We ran PBEsol+D3(BJ) on ordered CsZnCl$_{1.5}$Br$_{1.5}$ [P-6m2, hexagonal] (-1.2% (10-10) biaxial strain) and found that its volume is 27 Å³/atom.

When Sr2ZrSnO6 [Fm-3m] is calculated with PBEsol, the volume is 14 Å³/atom.

We ran PET-OMAD-S (machine-learned potential) on CSi$_5$ [P3m1, trigonal] and found that its volume is 17 Å³/atom.

When ordered CdSe$_{0.5}$Te$_{0.5}$ [R3m, rhombohedral] is calculated with PET-MAD-S 1.6 (machine-learned potential), the volume is 32 Å³/atom.